First-principles data

| compound | system | functional | remark | result |
|---|---|---|---|---|
| clean Pt(111) | (ethylcyclopentadienyl)(pyrrolyl)ruthenium adsorbed, supercell area 1.07 nm², p_gas = 10 Pa | transition-state theory on optB88-vdW//r2SCAN+rVV10 | not checked against measurements; a lower, reacted state exists; its electronic state is in doubt | log10 of the equilibrium fractional coverage by the intact molecule, ignoring reactions (250 °C) 0.0 |
| Si0.5Ge0.5(100), with OH on each dimer's Si and H on its Ge, on alternate sides of the row | reaction Ru(tmm)(CO)3 → Ru(tmm)(CO)2* + CO (Ru(tmm)(CO)3 = tricarbonyl(trimethylenemethane)ruthenium), 1.22 nm² cell, gas at 10 Pa | transition-state theory on HSE06-D3(BJ)//r2SCAN+rVV10 | r2SCAN+rVV10 missed its lab check on sticking probabilities; one random arrangement of the alloy; with estimated vibrations | log10 of the net rate per site in s⁻¹, ignoring competing reactions (150 °C) -14.4; log10 of the net rate per site in s⁻¹, ignoring competing reactions (250 °C) -12.0; log10 of the net rate per site in s⁻¹, ignoring competing reactions (350 °C) -10.3; log10 of the net rate per site in s⁻¹, ignoring competing reactions (450 °C) -9.1 |
| clean Cu(111) | tricarbonyl(trimethylenemethane)ruthenium adsorbed on a full inhibitor layer of 2,2,6,6-tetramethyl-3,5-heptanedione (enol) (bound by Hthd → C11H19O2* + ½ H2; 1.3 per nm²), less one molecule per cell,, surface cell area 1.48 nm² | transition-state theory on r2SCAN+rVV10 | not checked against measurements; the inhibitors move aside, over an unknown barrier; with estimated vibrations | log10 of the prefactor of molecular desorption in s⁻¹ (250 °C) 18.1; log10 of the rate constant of molecular desorption in s⁻¹ (150 °C) 3.1; log10 of the rate constant of molecular desorption in s⁻¹ (250 °C) 6.0; log10 of the rate constant of molecular desorption in s⁻¹ (350 °C) 7.9 |
| rutile SnO2(110) bearing 4.7 on-top (terminal) OH and 4.7 bridging OH per square nanometre | (cyclopentadienyl)tris(dimethylamido)hafnium adsorbed, surface cell area 1.29 nm² | transition-state theory on r2SCAN+rVV10 | not checked against measurements; an electron probably moves on adsorption; sensitive to the slab's thickness | Arrhenius activation energy of molecular desorption (250 °C) 0.84 eV; log10 of the prefactor of molecular desorption in s⁻¹ (250 °C) 19.0; log10 of the rate constant of molecular desorption in s⁻¹ (150 °C) 8.9; log10 of the rate constant of molecular desorption in s⁻¹ (250 °C) 10.9; log10 of the rate constant of molecular desorption in s⁻¹ (350 °C) 12.2; log10 of the rate constant of molecular desorption in s⁻¹ (450 °C) 13.1 |
| amorphous HfO2 with 6.7 OH per nm² | reaction C4H11O3Si* + H* → Si(nBu)(OH)3 at a full inhibitor layer of butyltrihydroxysilane (bound by Si(nBu)(OH)3 + OH* → SiC4H11O3* + H2O; 4.2 per nm²), 1.19 nm² cell | transition-state theory on rev-vdW-DF2//r2SCAN+rVV10 | r2SCAN+rVV10 missed its lab check on layers' densities and losses; one patch of a glass that a learned potential made; the loss may only thin the layer; the reference surface relaxed to a lower form | log10 of the net rate per site in s⁻¹, ignoring competing reactions (150 °C) -2.9; log10 of the net rate per site in s⁻¹, ignoring competing reactions (250 °C) 1.8; log10 of the net rate per site in s⁻¹, ignoring competing reactions (350 °C) 4.9; log10 of the net rate per site in s⁻¹, ignoring competing reactions (450 °C) 7.1 |
| clean W(110) | MoF6 adsorbed on a full inhibitor layer of ethanol (bound by EtOH → C2H5O* + ½ H2; 6.7 per nm²), less one molecule per cell,, supercell area 1.48 nm², p_gas = 10 Pa | transition-state theory on r2SCAN+rVV10 | not checked against measurements; each molecule is taken to wait as the bound ion; the adsorbed precursor is ionized, so this holds only at about one per cell; the reference layer relaxed to a lower form; with estimated vibrations | log10 of the equilibrium fractional coverage by the intact molecule, ignoring reactions (400 °C) 0.0 |
| clean Ru(0001) | reaction TiBr4 → TiBr4* (between the inhibitors) at a full inhibitor layer of butanethiol (bound by BuSH → C4H9S* + ½ H2; 5.7 per nm²), less one molecule per cell,, surface cell area 1.57 nm² | rev-vdW-DF2//r2SCAN+rVV10 | not checked against measurements; the adsorbed precursor is ionized, so this holds only at about one per cell; the inhibitors move aside, over an unknown barrier; the top may be a constrained point on the way into the layer | activation barrier (from the adsorbed state) 1.31 eV |
| a-SiO2 with a surface OH coverage of 4.1 per nm² | bis(1-dimethylamino-2-propoxo)nickel adsorbed on a full inhibitor layer of (dimethylamino)trimethylsilane (bound by SiMe3(NMe2) + H* → SiC3H9* + C2H7N; 2.8 per nm²), less one molecule per cell,, surface cell area 1.45 nm² | transition-state theory on rev-vdW-DF2//r2SCAN+rVV10 | not checked against measurements; one patch of a glass that a learned potential made; the slab has a lower form; with estimated vibrations | Arrhenius activation energy of molecular desorption (250 °C) 0.68 eV; log10 of the rate constant of molecular desorption in s⁻¹ (150 °C) 10.9; log10 of the rate constant of molecular desorption in s⁻¹ (250 °C) 12.5 |
| amorphous WO3 with 4.1 OH per nm² (a model of tungsten's native oxide) | reaction MoCl5 → MoCl4* + Cl* at a full inhibitor layer of acetic acid (bound by AcOH + OH* → C2H3O2* + H2O; 3.4 per nm²), 1.46 nm² cell | r2SCAN+rVV10 | one patch of a glass that a learned potential made | Bader charge of the reacting W atom at the transition state 3.02 e; Bader charge of the reacting O atom at the transition state -1.02 e; Bader charge of the reacting Mo atom at the transition state 2.20 e; Bader charge of the reacting Cl atom at the transition state -0.55 e |
| amorphous MoO3 with 4.1 OH/nm² (model of the native oxide on Mo) | reaction Hf(NMe2)4 → Hf(NMe2)3* + NMe2* (Hf(NMe2)4 = tetrakis(dimethylamido)hafnium) at a full inhibitor layer of acetic acid (bound by AcOH + OH* → C2H3O2* + H2O; 4.1 per nm²), less one molecule per cell,, surface cell area 1.46 nm² | HSE06-D3(BJ)//r2SCAN+rVV10 | not checked against measurements; a structure isn't fully relaxed; from a constrained structure, not a true saddle; one patch of a glass that a learned potential made; the reference layer relaxed to a lower form | shift of the transition-state energy by the inhibitor (inhibited less uninhibited surface, each at its best site) -0.56 eV |
| Cu2O(100) with 5.6 bridging OH per nm² (a model of copper's native oxide), carrying the product of O-H* + Ru(dmpd)2 → O-Ru(dmpd)* + Hdmpd | reaction Ru(dmpd)* + H2 → RuH* + Hdmpd, 1.43 nm² cell | rev-vdW-DF2//r2SCAN+rVV10 | not checked against measurements; a bond of the adsorbed molecule is much longer than in the gas; a spin crossing wasn't calculated; the precursor's own reaction is doubtful; the reference surface relaxed to a lower form | activation barrier (from the adsorbed state) 0.15 eV |
| Mo(110)(2×1)-O with O at θ = 0.5 in threefold hollows compared to a-SiO2 with 4.1 OH per nm² | initial uptake of tricarbonyl(trimethylenemethane)ruthenium with no inhibitor, precursor partial pressure 10 Pa | transition-state theory on optB88-vdW//r2SCAN+rVV10 (no better than guessing on published processes) | r2SCAN+rVV10 missed its lab check on sticking probabilities; first steps on ideal surfaces, not a film's selectivity; one patch of a glass that a learned potential made; the limits are for a further step that takes 1 s or no time; the reference surface relaxed to a lower form; the slab has a lower form; this approach missed its lab check on selectivity; uptake on O-covered Mo is rough | lower limit of log10 of the uptake rate on O-covered Mo over that on SiO2 (150 °C) -1.8; lower limit of log10 of the uptake rate on O-covered Mo over that on SiO2 (250 °C) -1.4; lower limit of log10 of the uptake rate on O-covered Mo over that on SiO2 (350 °C) -1.1; upper limit of log10 of the uptake rate on O-covered Mo over that on SiO2 (150 °C) 3.4; upper limit of log10 of the uptake rate on O-covered Mo over that on SiO2 (250 °C) 4.9; upper limit of log10 of the uptake rate on O-covered Mo over that on SiO2 (350 °C) 6.3 |
| pristine C54-TiSi2(001) | reaction MoO2Cl2 → MoO2Cl* + Cl* at a full inhibitor layer of bis(dimethylamino)dimethylsilane (bound by SiMe2(NMe2)2 → SiC4H12N* + C2H6N*; 1.3 per nm²), supercell area 1.57 nm², p_gas = 10 Pa | transition-state theory on rev-vdW-DF2//r2SCAN+rVV10 | not checked against measurements; an upper limit; the slab has a lower form; with estimated vibrations | log10 of the reaction probability per collision (400 °C) 0.0 |
| clean Co(0001) | reaction Ru(tmm)(CO)3 → Ru(tmm)(CO)3* (between the inhibitors; Ru(tmm)(CO)3 = tricarbonyl(trimethylenemethane)ruthenium) at a full inhibitor layer of trimethoxy(propyl)silane (bound by Si(nPr)(OMe)3 → SiC6H15O3* + ½ H2; 1.4 per nm²), surface cell area 1.47 nm² | rev-vdW-DF2//r2SCAN+rVV10 | not checked against measurements; the top may be a constrained point on the way into the layer | transition-state energy (relative to the separated reactants) 0.32 eV; activation barrier (from the adsorbed state) 0.77 eV |
| OH-covered wurtzite CoO(0001) (5.7 bridging OH/nm²) as a model for the native oxide on Co | reaction O-[C4H12NSi]* + Hf(NMe2)4 → O-Hf(NMe2)3* + [C4H12NSi]NMe2 (Hf(NMe2)4 = tetrakis(dimethylamido)hafnium) at a full inhibitor layer of bis(dimethylamino)dimethylsilane (bound by SiMe2(NMe2)2 + H* → SiC4H12N* + C2H7N; 2.8 per nm²), supercell area 1.40 nm², p_gas = 10 Pa | transition-state theory on HSE06-D3(BJ)//r2SCAN+rVV10 | not checked against measurements; from a constrained structure, not a true saddle; other bonds change too; with estimated vibrations | log10 of the rate constant of the reaction from the adsorbed state in s⁻¹ (250 °C) -37.6; log10 of the reaction probability per collision (250 °C) -51.4 |
| clean TiN(100) surface | reaction C2H5S* → C2H5* + S* at a full inhibitor layer of diethyl sulfide (bound by Et2S → C2H5S* + C2H5*; 2.2 per nm²), surface cell area 1.78 nm² | r2SCAN+rVV10 | the reference surface relaxed to a lower form | Bader charge of the reacting Ti atom at the transition state 1.88 e; Bader charge of the reacting S atom at the transition state -0.80 e; Bader charge of the reacting C atom at the transition state -0.16 e |